First-principles data

compound	space group	functional	calculated direct band gap [eV]	experimental value
8H-ZnS	-	HSE06@PBE	3.344	band gap = 3.83 eV (8H)
AlBN2	R3m	rev-vdW-DF2	4.057	-